Computed values

- PbSnI6 (space group R3), sheet, 2 layers: PBE+D3 electron affinity χ 5.49 eV
- La3SiI5 (space group P-1), (010) surface, 8.7 Å film: PBEsol+D3 electron affinity χ 3.47 eV
- ordered ZnS0.5Te0.5 (11-20) surface (space group R3m), slab thickness = 6.1 Å: DFT-PBEsol electron affinity χ 3.79 eV
- Bi2BrI2Cl3, sheet: MS2 (remark: doubtful) electron affinity χ 4.20 eV
- BP, free-standing 2D crystal: DFT (LDA) electron affinity χ 4.46 eV
- SnSSe (space group P63mc), free-standing 2D crystal, 4 ML: r²SCAN+rVV10 (remark: doubtful) electron affinity χ 5.95 eV
- 2H-SnS2 (space group P-3m1), sheet, 1 layer: LDA+SOC electron affinity χ 5.49 eV; vs experiment: SnS2 (P-3m1): electron affinity 4.16 eV (single crystal, 300 K, slight surface contamination, possible band bending, XPS and IPES)
- wurtzite GaAs (11-20) surface (space group P63mc), slab thickness = 8.0 Å: DFT-PBEsol electron affinity χ 3.83 eV; vs experiment: GaAs (F-43m): electron affinity 4.07 eV (p-type)
- tetragonal BaO2 (001) surface (space group I4/mmm), slab thickness = 6.8 Å: optB86b-vdW electron affinity χ 1.96 eV
- GeBiSbTe4 (space group R3m), free-standing 2D crystal, thickness 1 layer: r²SCAN+rVV10 (remark: doubtful) electron affinity χ 4.17 eV
- SrCa2F6 (strontium calcium fluoride) (space group I4/mmm), (100)-oriented surface, slab thickness = 7.8 Å: DFT (LDA) electron affinity χ 1.30 eV
- Tl2O (thallium oxide) (space group R-3m), free-standing 2D crystal, 2 ML: PBE+D3(BJ) electron affinity χ 3.72 eV
- Si2GeN4 (010) surface (space group P21/m), slab thickness = 4.4 Å: PBE+D3(BJ) electron affinity χ 5.16 eV
- SiO2 (110) surface (space group I-4), slab thickness = 18.8 Å: PBE+D3(BJ) electron affinity χ 4.35 eV; vs experiment: SiO2 (amorphous): electron affinity 0.9 eV (298 K)
- rhombohedral MoS2, free-standing 2D crystal, thickness 1 layer: DFT-HSE06 electron affinity χ 3.96 eV; vs experiment: MoS2 (P63/mmc): electron affinity 4 eV
- CuPt-ordered In0.5Ga0.5P (11-20) surface, slab thickness = 6.0 Å: DFT (LDA) electron affinity χ 5.01 eV
- CrI2Cl, free-standing 2D crystal: DFT-HSE06 electron affinity χ 4.82 eV
- ordered WSe0.25S1.75, neutral S vacancy (V_S) (site 3 of 3) in a sheet, 36-atom supercell: DFT-r2SCAN (remark: doubtful) electron affinity χ 4.48 eV
- ordered GaAs0.4Sb0.6, film, in (100) orientation,, parent-cubic {110} orientation, with a thickness of about 8 Å: DFT (LDA) electron affinity χ 4.20 eV
- ZrSe3 (zirconium selenide) (space group P21/m), free-standing 2D crystal, thickness 1 layer: r²SCAN+D3(BJ) electron affinity χ 4.76 eV
- CsO (space group Immm), (010) surface, 9.5 Å film: DFT-r2SCAN electron affinity χ 0.79 eV
- w-BN (space group P63mc), (11-20) surface, 5.1 Å film: HSE06@PBE electron affinity χ 2.04 eV; vs experiment: BN (cubic, F-43m): electron affinity -0.3 eV
- In2CS (11-20) surface (space group R3m), slab thickness = 5.8 Å: DFT-PBE electron affinity χ 4.36 eV
- CaBGeP, film, in (100) orientation,, roughly 8 angstroms thick, using the ordered phase's crystallographic axes, outermost germanium atoms replaced by zirconium: DFT (LDA) electron affinity χ 3.15 eV